Simulation summary

| compound | space group | method | bulk modulus K [GPa] |
|---|---|---|---|
| Ba3Si4Te | Pnma | r²SCAN | 30 |
| CaCd2Zn3 | Cmmm | r²SCAN | 62 |
| TlBO2 | P41 | r²SCAN | 22 |
| ZnFe3N4 | P-43m | r²SCAN | 164 |
| Pd5AgAu3In | C2/m | r²SCAN | 156 |
| YBi3O6 | P21/c | r²SCAN+U | 36 |
| PbLu5Y6O18 | Pm | r²SCAN | 139 |
| Ba3Cu2Ge2 | Immm | r²SCAN+rVV10 | 36 |
| cobalt sulfoantimonide | P213 | r²SCAN | 119 |
| Mg8Ta3NbN12 | P1 | r²SCAN | 176 |
| ordered Hf0.25Zr0.75O2 | P1 | r²SCAN | 210 |
| LiZnGe3N5 | P21 | r²SCAN | 153 |
| Mo5InB5 | Cmmm | r²SCAN | 237 |
| Mg2RhSi | P63/mmc | r²SCAN | 100 |
| InSi24As8 | P-3m1 | r²SCAN | 33 |
| NiAs-type magnesium telluride | - | r²SCAN+rVV10 | 52 |